DFT results

Task: estimate the RPBE//rev-vdW-DF2 result for the reaction Ru(EtCp)2* → Ru(EtCp)* + (EtCp)* on Ru(10-11) (remark: the saddle is mainly another motion than the bond's breaking; the reactant is unbound in this method, so this means little).
Answer: Ea from the adsorbed reactant 1.43 eV

Q: What does scalar-relativistic r²SCAN give for an isolated pair of neutral Ti and As atoms (lowest electronic state found)?
A: The HOMO level at 0.25 Å separation is -5.04 eV, the HOMO level at 0.3 Å separation is -4.55 eV, the HOMO level at 0.35 Å separation is -4.22 eV, the HOMO level at 0.4 Å separation is -5.64 eV, the HOMO level at 0.45 Å separation is -5.03 eV and the HOMO level at 0.5 Å separation is -4.26 eV.